Calculated properties

double perovskite CuO6Sr2Te by DFT-r2SCAN => Cu spin moment magnitude (with SOC) 0.67 Bohr magnetons
rhombohedral NpPu3Rb4S8 in R-3m by r2SCAN+rVV10 => formation energy -1.95 eV/atom
monoclinic NiPtSi2 in P21/m by DFT-r2SCAN => bare intraband plasma frequency ħω_p 4.72 eV, unscreened plasma energy (minimum over polarisation directions) 4.16 eV, lowest plasmon energy 20.48 eV, opaque-surface solar absorptance α_sol 50 %, VLT (10 nm film) 28 %, width of the photon-energy range with hyperbolic dispersion 0.00 eV
tetragonal P2Pd4SbSr in P4/mmm by DFT-r2SCAN => atomic volume 18.4 Å3/atom